{"formula": "W(110) with its terrace covered by 0.9 O per nm²", "case": "etch step *WO2 + *O → WO3(g) (the W is an adatom, and takes O from the terrace), simulation cell with a 1.13 nm² cross-section parallel to the surface", "xc": "RPBE//r2SCAN+rVV10", "remark": "not checked against measurements; a higher saddle may lie on the way", "activation barrier [eV]": 1.24, "reverse barrier (from the adsorbed products) [eV]": 0.19, "overall barrier (largest rise from any state to a later one, desorption included) [eV]": 5.28}
{"formula": "Mo(110) with its terrace covered by 8.0 F per nm²", "case": "etch step *MoO2F + *F → MoO2F2(g) (the Mo is an adatom, and takes F from the terrace), simulation cell with a 1.12 nm² cross-section parallel to the surface", "xc": "rev-vdW-DF2//r2SCAN+rVV10", "remark": "not checked against measurements; the products lie above the transition state; the saddle covers only part of the step; the saddle may be that of another motion", "activation barrier (from an intermediate) [eV]": 0.50, "overall barrier (largest rise from any state to a later one, desorption included) [eV]": 3.43}
{"formula": "hydroxylated monoclinic ZrO2(-111), with 4.5 bridging OH per nm², carrying the product of O-H* + Ru(tmm)(CO)3 → O-Ru(CO)3(tmm·H)*", "case": "reaction Ru(CO)3(tmm·H)* + H2 → RuH(CO)3* + tmm·H2, cell footprint 1.33 nm²", "xc": "optB88-vdW//r2SCAN+rVV10", "remark": "not checked against measurements", "activation barrier (from the adsorbed state) [eV]": 1.27, "transition-state energy (relative to the separated reactants) [eV]": 1.12, "reaction energy (from the separated reactants to the adsorbed products) [eV]": -0.52, "reaction energy (from the separated reactants to the separated products) [eV]": 0.63, "reaction energy (from the separated reactants to the separated products, with the surface annealed) [eV]": -0.50, "desorption energy of the gaseous product [eV]": 1.15}
{"formula": "fluorinated wz-ZnO(10-10), 11.9 F nm⁻²", "case": "ligand transfer F* + AlH(CH3)2 → H* + AlF(CH3)2, which hands H to a top Zn atom (originally bonded to 4 F and 1 O), simulation cell with a 1.34 nm² cross-section parallel to the surface", "xc": "r2SCAN+rVV10", "remark": "this method missed its lab check on barriers; a lower path may exist; the surface is metastable, as it has a lower form", "activation barrier (from the adsorbed state) [eV]": 0.52, "transition-state energy (relative to the separated reactants) [eV]": -1.59, "reverse barrier (from the adsorbed products) [eV]": 1.13, "overall barrier (largest rise from any state to a later one, desorption included) [eV]": 2.02}
{"formula": "H-covered Ge(111) with one adatom bound to each topmost Ge", "case": "etch step (*Ge)3GeH + HF(g) + HF(g) → (*Ge)3GeF + HF(g) + H2(g) (HF replacing H, with a second HF as the proton's relay), computational cell spanning 1.25 nm² in the surface plane", "xc": "RPBE//r2SCAN+rVV10", "remark": "r2SCAN+rVV10 missed its lab check on barriers", "activation barrier (from the adsorbed state) [eV]": 1.27, "transition-state energy (relative to the separated reactants) [eV]": 1.16, "reverse barrier (from the adsorbed products) [eV]": 1.70}
{"formula": "hydroxylated α-quartz SiO2(0001) (9.7 geminal silanols/nm²)", "case": "etch step (*O)SiF3 + COF2(g) → *OCOF + SiF4(g) (COF2 breaking the last Si-O back bond; once the site has reacted with 1 HF), computational cell spanning 1.44 nm² in the surface plane", "xc": "HSE06-D3(BJ)//r2SCAN+rVV10 with a ωB97M-V cluster correction", "remark": "r2SCAN+rVV10 missed its lab check on barriers", "activation barrier (from the adsorbed state) [eV]": 2.97, "transition-state energy (relative to the separated reactants) [eV]": 2.73, "reverse barrier (from the adsorbed products) [eV]": 2.75}
{"formula": "Si0.5Ge0.5(100)-(2×1), with one H on each dimer atom", "case": "etch step (*GeH)(*Si)2SiH + HF(g) → (*GeH)(*Si)SiHF + *SiH (HF breaking the Si-Si back bond), at the Si that starts bonded to H at 1.49, Si at 2.35, Si at 2.36 and Ge at 2.46 Å, whose 2.36 Å bond breaks, 1.22 nm² cell", "xc": "r2SCAN+rVV10", "remark": "this method missed its lab check on barriers; one random arrangement of the alloy", "activation barrier (from the adsorbed state) [eV]": 1.59, "transition-state energy (relative to the separated reactants) [eV]": 1.35, "reverse barrier [eV]": 1.96}
{"formula": "H-terminated Ge0.875Sn0.125(001)-(2×1), pseudomorphically strained to Ge (−1.9%)", "case": "reaction H* + H* → H2(g) (recombinative desorption) at the two atoms of one dimer (Ge-H and Ge-H), cell cross-section 2.56 nm² parallel to the surface", "xc": "RPBE//r2SCAN+rVV10", "remark": "r2SCAN+rVV10 missed its lab check on barriers; one random arrangement of the alloy", "activation barrier [eV]": 1.85, "reverse barrier (from the adsorbed products) [eV]": 1.13}
{"formula": "chlorinated m-HfO2(-111) with 9.2 Cl/nm²", "case": "ligand transfer Cl* + Hacac → acac* + HCl, which hands acac to a top Hf atom (originally bonded to 4 O and 3 Cl), simulation cell with a 1.31 nm² cross-section parallel to the surface", "xc": "r2SCAN+rVV10", "remark": "this method missed its lab check on barriers; a higher saddle may lie on the way; a lower path may exist; includes the strain of a crowded layer", "activation barrier (from the adsorbed state) [eV]": 1.36, "transition-state energy (relative to the separated reactants) [eV]": 0.80, "overall barrier (largest rise from any state to a later one, desorption included) [eV]": 1.36}
{"formula": "bare TiN(100) surface", "case": "reaction MoF6 → MoF6* (between the inhibitors) at a full inhibitor layer of butylphosphonic acid (bound by BuPO3H2 → PC4H10O3* + ½ H2; 5.6 per nm²), less one molecule per cell,, cell footprint 1.78 nm²", "xc": "r2SCAN+rVV10", "remark": "not checked against measurements; the adsorbed precursor is ionized, so this holds only at about one per cell; the top may be a constrained point on the way into the layer", "activation barrier (from the adsorbed state) [eV]": 0.14}
{"formula": "clean Si(001)-2×1", "case": "reaction B2H6(g) → BH3* + BH3* (dissociative adsorption; the two halves go to opposite ends of two neighbouring dimers) at whichever two nearby dimer atoms give the lowest path (bare Si and bare Si), 2.36 nm² cell", "xc": "RPBE//r2SCAN+rVV10", "remark": "r2SCAN+rVV10 missed its lab check on barriers", "activation barrier (from an intermediate) [eV]": 0.76, "transition-state energy (relative to the separated reactants) [eV]": 0.52, "reverse barrier [eV]": 1.07}
{"formula": "fluorinated α-Al2O3(1-102), with 8.2 terminal F and 8.2 bridging F per nm²", "case": "etch step *AlF3 + HF(g) → *AlF3-F + H (on 1 O) (HF splitting its H-F bond), computational cell spanning 1.22 nm² in the surface plane", "xc": "r2SCAN+rVV10", "remark": "not checked against measurements; a higher saddle may lie on the way; a lower path may exist; a surface atom is also pulled from its site; the saddle covers only a later part of the step; the surface is metastable, as it has a lower form", "activation barrier (from the adsorbed state) [eV]": 2.66, "transition-state energy (relative to the separated reactants) [eV]": 1.11}
{"formula": "amorphous Ta2O5 with 4.7 OH/nm²", "case": "reaction pyridine → C5H5N(H)* (in which the surface's O-H bond parts, with what it took from the surface in brackets), cell footprint 1.27 nm²", "xc": "r2SCAN+rVV10", "remark": "this method missed its lab check on barriers; from a constrained structure, not a true saddle; one patch of a glass that a learned potential made; the slab has a lower form", "activation barrier (from the adsorbed state) [eV]": 0.28, "transition-state energy (relative to the separated reactants) [eV]": -1.17}
{"formula": "amorphous Si3N4 with 4.3 NH2 and 4.3 NH per nm²", "case": "reaction N-H* + IiPr → N* and (IiPr·H)* (IiPr = 1,3-diisopropylimidazol-2-ylidene), 2.33 nm² cell", "xc": "r2SCAN+rVV10", "remark": "this method missed its lab check on barriers; its edge-sharing tetrahedra may be unusually reactive; one patch of a glass that a learned potential made; the slab has a lower form", "activation barrier (from the adsorbed state) [eV]": 0.46, "transition-state energy (relative to the separated reactants) [eV]": -0.63}
{"formula": "OSG (SiCOH) with one methyl group per Si atom (modeled as Si22C22O33H66)", "case": "reaction Si-O + NH3 → Si-NH2 + H-O of one molecule with one Si-O bond, single site chosen for a low-energy transition state: bond length 1.63 Å, Si under attack with 3 O and 1 C neighbors, departing O with 2 Si neighbors and a bond angle of 140°", "xc": "PBE0-D3(BJ) on r2SCAN+rVV10 geometries", "remark": "barely checked against measurements; the glass is a bond-switching model; other bonds change too; probably about 0.2 eV too low, to judge by coupled cluster on molecules", "activation barrier (from the molecule's lowest state beside the bond) [eV]": 0.92}
{"formula": "(2×2)-O/Ru(0001) with 1/4 ML of O at hcp sites", "case": "reaction BuSH → SBu* + H* (by S-H scission, with the H going to the surface's O; BuSH = butanethiol), cell footprint 1.01 nm²", "xc": "rev-vdW-DF2//r2SCAN+rVV10", "remark": "r2SCAN+rVV10 missed its lab check on barriers", "activation barrier (from the adsorbed state) [eV]": 0.51, "transition-state energy (relative to the separated reactants) [eV]": -1.16}
{"formula": "otherwise adsorbate-free Si(001) 2×1 surface with one Sn atom in the subsurface directly under the adsorption site", "case": "reaction H* + H* → H2(g) (recombinative desorption) at the two atoms of one dimer (Si-H and Si-H), cell cross-section 2.36 nm² parallel to the surface", "xc": "RPBE//r2SCAN+rVV10", "remark": "r2SCAN+rVV10 missed its lab check on barriers", "activation barrier [eV]": 2.33, "reverse barrier (from the adsorbed products) [eV]": 0.66}
{"formula": "Cu2O(100) with 5.6 bridging OH per 100 Å² (model for the native oxide on copper)", "case": "reaction O-H* + Ru(dmpd)2 → O-Ru(dmpd)* + Hdmpd (Ru(dmpd)2 = bis(2,4-dimethylpentadienyl)ruthenium), cell footprint 1.43 nm²", "xc": "optB88-vdW//r2SCAN+rVV10", "remark": "r2SCAN+rVV10 missed its lab check on barriers; the saddle may be that of another motion", "activation barrier (from the adsorbed state) [eV]": 1.07, "transition-state energy (relative to the separated reactants) [eV]": 0.05}
{"formula": "amorphous WO3, OH coverage 4.1 nm⁻² (native WOx model)", "case": "reaction OH* + EtOH → OEt* + H2O (EtOH = ethanol), cell footprint 1.46 nm²", "xc": "r2SCAN+rVV10", "remark": "this method missed its lab check on barriers; one patch of a glass that a learned potential made", "activation barrier (from the adsorbed state) [eV]": 1.41, "transition-state energy (relative to the separated reactants) [eV]": 0.40}
{"formula": "otherwise H-covered 4H-SiC(0001)", "case": "reaction SiCl2(g) → SiCl2* (addition to dangling bonds; the Si atom bridges the two sites) at two neighbouring top atoms (bare Si and bare Si), 0.98 nm² cell", "xc": "r2SCAN+rVV10", "remark": "this method missed its lab check on barriers; a spin crossing wasn't calculated; no saddle was found", "activation barrier (from the start of the path) [eV]": 0.00}
{"formula": "Cu(100), with half a layer of Cl in fourfold hollows (c(2×2))", "case": "reaction Cl* + H2 → H* + HCl, cell footprint 1.01 nm²", "xc": "rev-vdW-DF2//r2SCAN+rVV10", "remark": "r2SCAN+rVV10 missed its lab check on barriers", "activation barrier (from the adsorbed state) [eV]": 1.36, "transition-state energy (relative to the separated reactants) [eV]": 1.31}
{"formula": "(01-12) surface of α-AlF3 at its hexacoordinate site", "case": "ligand transfer F* + Zn(CH3)2 → CH3* + ZnF(CH3), which hands CH3 to a top Al atom (originally bonded to 6 F), simulation cell with a 1.92 nm² cross-section parallel to the surface", "xc": "HSE06-D3(BJ)//r2SCAN+rVV10", "remark": "r2SCAN+rVV10 missed its lab check on barriers; a higher saddle may lie on the way; a lower path may exist; the barrier may be largely the molecule's release from another site; the saddle may be that of another motion", "activation barrier (from the adsorbed state) [eV]": 2.13, "transition-state energy (relative to the separated reactants) [eV]": 1.06, "reverse barrier (from the adsorbed products) [eV]": 0.54, "overall barrier (largest rise from any state to a later one, desorption included) [eV]": 2.13}
{"formula": "amorphous GeO2", "case": "reaction Ge-O + H2O → Ge-OH + H-O of one molecule with one Ge-O bond, at the bond with the lowest transition state found", "xc": "r2SCAN on r2SCAN+rVV10 geometries", "remark": "barely checked against measurements; a learned potential made the glass; probably about 0.2 eV too low, to judge by coupled cluster on molecules", "activation barrier (from the molecule's lowest state beside the bond) [eV]": 0.54}
{"formula": "otherwise H-covered GaN(0001)", "case": "reaction AlCl3(g) + NH2* → NH(AlCl2)* + HCl(g) (exchange with a surface group; the two bonds swap partners) at a surface Ga atom, H on three top atoms in four, a neighbouring Ga bears H, 1.05 nm² cell", "xc": "RPBE//r2SCAN+rVV10", "remark": "not checked against measurements; no saddle was found; the surface rearranged as it relaxed", "activation barrier (from the adsorbed state) [eV]": 1.85, "overall barrier (largest rise from any state to a later one, desorption included) [eV]": 1.90}